Simulation summary

formula  case  functional  remark  result
bare Al(111)  ordered monolayer of the carboxylic acid C13H26O2 (R-COOH → RCOO* + ½ H2, R = dodecyl), 3.63 molecules per nm², 1 per cell  rev-vdW-DF2  this kind of calculation missed its lab check; such changes were mostly too negative; a thicker slab binds a little more weakly  ΔWF upon coating -1.49 eV
clean Ta(110)  ordered monolayer of the alcohol C10H5F17O (R-OH → RO* + ½ H2, R = 1H,1H,2H,2H-perfluorodecyl), grafting density 3.26 molecules/nm², 1 per simulation cell  r2SCAN+rVV10 on rev-vdW-DF2 geometries  this kind of calculation missed its lab check; such changes were mostly too negative  ΔWF upon coating -0.13 eV
bare Pt(111)  ordered monolayer of the phosphonic acid C11H25O3P (R-PO(OH)2 → RPO3H* + ½ H2, R = undecyl), 5 molecules per nm², 1 per cell  optB88-vdW on rev-vdW-DF2 geometries  this kind of calculation missed its lab check; such changes were mostly too negative; noisy by about 0.05 eV; includes a rearrangement of the surface  ΔWF upon coating -2.23 eV
clean AlN(10-10) surface  ordered monolayer of the carboxylic acid C13H23F3O2 (R-COOH → RCOO* + H*, R = 12,12,12-trifluorododecyl, H* on a surface anion), grafting density 2.59 molecules/nm², 2 per simulation cell  BEEF-vdW on rev-vdW-DF2 geometries  this kind of calculation missed its lab check; such changes were mostly too negative  coating-induced vacuum level shift without band bending -0.99 eV
clean NiAl(110) surface  ordered monolayer of the phosphonic acid C11H23O3P (R-PO(OH)2 → RPO3H* + ½ H2, R = undec-10-enyl), grafting density 3.46 molecules/nm², 2 per simulation cell  BEEF-vdW on rev-vdW-DF2 geometries  this kind of calculation missed its lab check; such changes were mostly too negative  ΔWF upon coating -1.36 eV
bare rutile SnO$_{2}$(110)  ordered monolayer of the thiol C6H5F9S (R-SH → RS* + H*, R = 1H,1H,2H,2H-perfluorohexyl, H* on a surface anion), grafting density 2.33 molecules/nm², 1 per simulation cell  optB88-vdW on rev-vdW-DF2 geometries  this kind of calculation missed its lab check; sensitive to the slab's thickness; such changes were mostly too negative  coating-induced vacuum level shift without band bending -0.16 eV